Calculated properties

Task: estimate the r2SCAN+rVV10 result for tetragonal yttrium antimonide Y<sub>2</sub>Sb in I4/mmm, tetragonal.
Answer: electronic density of states N(E<sub>F</sub>) with SO coupling 0.83 per eV per atom

Task: estimate the r2SCAN meta-GGA result for tetragonal SrSeO<sub>4</sub> in I4<sub>1</sub>/a, tetragonal.
Answer: distance between the nearest selenium and oxygen atoms 1.65 angstrom and distance between the nearest strontium and oxygen atoms 2.60 angstrom